DFT results

r2SCAN run on BaSb2B2O7 (space group R32), Hg substituting for B, 1 in 6 finished: total spin magnetic moment of the cell = 1 μB, highest spin magnetic moment among all atomic sites = 0.162 μB
HSE06 run on triclinic HMnCl₃ (space group No. 2), neutral vacancy on the chlorine sublattice (V_Cl) (site 1 of 3), 30-atom cell (remark: not the ground state) finished: calculated largest gap near E_F = 2.906 eV, calculated E_LUMO − E_HOMO = 2.906 eV, total spin magnetic moment of the cell = 29 μB, highest spin magnetic moment among all atomic sites = 4.587 μB
r2SCAN run on tetragonal In₃S₄ (space group No. 141), titanium at the indium position (Ti_In) (4-fold site), 1 in 12 finished: lattice parameter a = 7.768 Å, unit-cell parameter c = 10.96 Å, doped-site bond distance d_avg, averaged over the 4 nearest neighbours = 2.440 Å, relative change in mean atomic volume = -1.897 %
WC run on KFeFCl2 (space group P4/mmm) finished: calculated largest gap near E_F = 1.623 eV, calculated E_LUMO − E_HOMO = 0.368 eV
PET-MAD-S 1.6 (machine-learned potential) run on Cs2WOBr2Cl3 (space group Fmm2) finished: atomic volume = 31 A^3/atom
vdW-DF run on tetragonal Ba₂Pt₃PdZn₄ (space group No. 115) finished: N(E) within ~0.4 eV of E_F = 0.332 states/eV per atom
PET-OMat-S (machine-learned potential) run on monoclinic Hf₄Zr₂CN₅ (space group No. 12) (remark: without LO-TO splitting) finished: top zone-centre optical mode = 613 cm-1
r²SCAN+SOC run on rhombohedral La₈Rh₃Co (space group No. 166), zirconium at the lanthanum position (Zr_La) (next to 3 Rh), 1 in 16 finished: N(E) within ~0.4 eV of E_F = 0.977 states/eV per atom
rVV10 run on Ag6Al (space group R-3), neutral Ag vacancy, 28-atom cell finished: N(E) within ~0.4 eV of E_F = 0.289 states/eV per atom
r2SCAN run on kagome-staircase nickel orthovanadate, copper at the nickel position (Cu_Ni) (site 2 of 2), 1 in 6 finished: substitutional energy = 1.3 eV
PBEsol run on rhombohedral BeZn₃S₂Se₂ (space group No. 160) finished: B_0 = 75 GPa
r²SCAN+rVV10 run on Fe3Co2 (space group P4/mmm), (110) surface, 7.9 Å film (remark: doubtful: it includes the strain energy of another functional's geometry) finished: surface energy σ = 3.0 J m⁻²
PBEsol+SOC run on C15b MgPrNi₄, neutral nickel on the magnesium site (Ni_Mg), 24-atom cell finished: N(E) within ~0.4 eV of E_F = 1.857 states/eV per atom, total spin magnetic moment of the cell = 3.016 μB, highest spin magnetic moment among all atomic sites = 1.525 μB, maximum on-site orbital magnetic moment (absolute value) = 1.406 μB
optB86b-vdW run on Mg2Si (space group Pnma), (001) surface, 8.0 Å film (remark: doubtful: it includes the strain energy of another functional's geometry) finished: surface energy σ = 0.9 J m⁻²
LDA run on BaCoAuP (space group P4/nmm), (100) surface, 7.6 Å film finished: electron work function = 3.6 eV
MACE-MPA-0 (machine-learned potential) run on trigonal SrSbAsO₆ (space group No. 149), neutral oxygen interstitial (Oᵢ), 27-atom cell, from the pure elements finished: E_f = 1.6 eV